Compound; Space group; Theory; Result
MgCd3S4; P-4m2; PET-MAD-S 1.6 (machine-learned potential); atomic volume 25 Å^3/atom
Na2TiCrSe4; P2/m, #10; optB88-vdW; net magnetic moment μ 0.5 Bohr magnetons per atom